DFT results

BeSeSnTe (#186); HSE06; effective mass of electrons 0.42 m_e
In4S4SeTe (#12); MGGAC; effective mass of electrons 0.80 m_e
Al5InP6 (#146); r²SCAN; effective mass of electrons 0.33 m_e
Cs2BaH4 (I4/mmm); PBEsol; effective mass of electrons 0.71 m_e
Ge2N8SiSn3 (#160); PBEsol; effective mass of electrons 0.21 m_e
AuInO6Sc2 (#2); r²SCAN (remark: doubtful: two programs disagree under PBEsol); effective mass of electrons 2.23 m_e
BeNaP (#129); LDA (remark: doubtful); effective mass of electrons 0.41 m_e
AsLaO6Pt (#149); PBEsol (remark: doubtful); effective mass of electrons 1.52 m_e
LiCd2InSe4 (I-42m); PBEsol; effective mass of electrons 0.13 m_e
Pb4SSe3 (#160); PBEsol; effective mass of electrons 0.36 m_e
Ga2S5 (#87); r²SCAN (remark: doubtful); effective mass of electrons 0.35 m_e
BaCl6KRbSr (#146); LAK; effective mass of electrons 0.48 m_e
Rb4Sb2Zn (#166); PBEsol; effective mass of electrons 0.23 m_e
Al2In3P4Sb (#44); r²SCAN; effective mass of electrons 0.14 m_e
AlHKSb (#160); r²SCAN; effective mass of electrons 0.39 m_e
CdCuS3Sc (#8); TASK (remark: doubtful); effective mass of electrons 1.21 m_e
Cd2Rb2SSe2 (#12); r²SCAN; effective mass of electrons 0.24 m_e
Au3S2Te2V (#35); PBEsol; effective mass of electrons 1.56 m_e
B2MgO6Si (#148); TM; effective mass of electrons 1.32 m_e
CaHgI2 (#166); mBJ; effective mass of electrons 1.10 m_e
AgCl4H2Rb (#23); PBEsol; effective mass of electrons 0.45 m_e
Cl4K2Te (#139); r²SCAN; effective mass of electrons 0.80 m_e
Cs2GeTe4Zn (#121); PBEsol; effective mass of electrons 0.37 m_e
Cd5SeTe4 (R3m); r²SCAN; effective mass of electrons 0.10 m_e
AuCsH2 (#166); r²SCAN (remark: doubtful: it relaxed to a cell whose proportions differ from the given one's by over 8%); effective mass of electrons 0.57 m_e
CsO6SbTe (#149); r2SCAN+rVV10; effective mass of electrons 0.50 m_e
Ba2Cd3O6Zn (#5); PBEsol; effective mass of electrons 0.24 m_e
BrF2Rb (#166); r2SCAN+D3(BJ); effective mass of electrons 1.14 m_e
Au6As2O6SeS (R3); r²SCAN (remark: doubtful); effective mass of electrons 0.66 m_e
LiNa2PSe4 (#82); PBEsol; effective mass of electrons 0.86 m_e
KNaP2Zn2 (#99); PBEsol; effective mass of electrons 0.25 m_e
Mg3O2Se (#36); PBEsol; effective mass of electrons 0.23 m_e